crystal	system	theory	remark	bonded Al–C distance [angstrom]	bonded Al–Cl distance [angstrom]	minimum Al–O bond distance to the substrate [angstrom]	longest Al–O bond length to the surface [angstrom]	height relative to the topmost heavy atom of the surface before adsorption [angstrom]
hydroxylated hexagonal La2O3(0001), with 10.0 OH per nm²	Al atom (in CH3AlCl; bonded to C and Cl, and to 2 O of the surface) of the adsorbed product of the step O-H* + AlMe2Cl → O-AlMeCl* + CH4, coverage 0.83 per nm²	r2SCAN+rVV10	one of several forms of this termination; the surface is metastable, as it has a lower form; the product may have lower forms	1.97	2.21	1.75	1.79	0.9